Simulation summary

1. amorphous SiO2 with a surface OH concentration of 4.1 × 10¹⁴ cm⁻², etch step (*O)3SiCl + HF(g) → (*O)2SiClF + *OH (HF breaking the Si-O back bond), Si site with initial Si-O bond lengths of 1.61, 1.63 and 1.64 Å and Si-Cl of 2.01 Å, cleavage of the 1.64 Å bond, 1.45 nm² surface cell: r2SCAN+rVV10 (remark: one patch of a glass that a learned potential made; one site of one small amorphous model; the surface is metastable, as it has a lower form) highest occupied level of the slab (before the step, relative to vacuum) -7.85 eV, lowest unoccupied level of the slab (before the step, relative to vacuum) -1.73 eV, change in the cell's outward dipole (at the transition state, from the surface before the step) -0.23 e Å
2. Si(100)-(2×1), with one NH2 and one H on each dimer, and every NH2 on the same side of the row, etch step (*Si)2(*SiH)Si(NH2) + HF(g) → (*Si)2(*SiH)SiF + NH3(g) (HF replacing NH2), 1.18 nm² cell: r2SCAN+rVV10 (remark: its k-points omit Γ, so the gap may be too wide) highest occupied level of the slab (before the step, relative to vacuum) -4.54 eV, lowest unoccupied level of the slab (before the step, relative to vacuum) -3.02 eV, highest occupied level of the slab (after the step, with any gaseous product gone, relative to vacuum) -4.74 eV, lowest unoccupied level of the slab (after the step, with any gaseous product gone, relative to vacuum) -3.20 eV